DFT results

## monoclinic In₂GaAlO₆ (Cm), +4.5% shear strain between [100] and [010]
DFT (PBEsol) results
hole effective mass (harmonic mean over directions): 2.696 m_e
strain energy per atom: 3.367 meV/atom
τ: 2.130 GPa